DFT results

W substituting for Co at the coincidence interface of Si-terminated CoSi2(111) with β-Si3N4(0001), one solute atom per 0.49 nm², matched at 4:1 surface cells, rotated by 0°, Si3N4 strained by -1.2% and -1.2% by r2SCAN meta-GGA (remark: not checked against measurements; an idealized interface, with no sites tried inside the Si3N4; depends on the coverage, as the cell is narrow; the fracture surfaces are metastable) → free-surface segregation energy from its most stable form, off the lattice sites beside an empty Co site, in bulk CoSi2 (negative if bound) (solute on the CoSi2 fracture surface) -0.92 eV